DFT results

compound	symmetry	theory	ratio of absorption cross-section to particle volume for a small sphere suspended in water at wavelengths of 400 to 700 nm [μm²/μm³]	ratio of absorption cross-section to particle volume for a small sphere suspended in water at wavelengths of 700 to 1350 nm [μm²/μm³]
tetragonal Y$_{2}$Zr	I4/mmm	r²SCAN	20	5.6
orthorhombic La$_{3}$Pd$_{2}$Au$_{3}$	Cmcm	r²SCAN	20	6.4
cubic MoMnFe$_{4}$	F$\bar{4}$3m	r²SCAN	10	3.3
tetragonal CaLaAg$_{2}$	P4/mmm	r²SCAN	33	8.6
Au7Bi2	R-3m	r²SCAN	15	3.8
orthorhombic vanadium	Pmma	r²SCAN	10	4.7
tetragonal PdAu$_{5}$Zn$_{4}$	P4/mmm	r²SCAN	19	2.1
tetragonal Sr$_{2}$Ag$_{7}$In	P$\bar{4}$m2	r²SCAN	36	3.3
EuRu2Si2	I4/mmm	r²SCAN	18	7.6
Ta4IrC2	Cmcm	r²SCAN	14	4.4
NiPt2	I4/mmm	r²SCAN	13	2.9
tetragonal ZrGeSb	P4/nmm	r²SCAN	9.2	5.4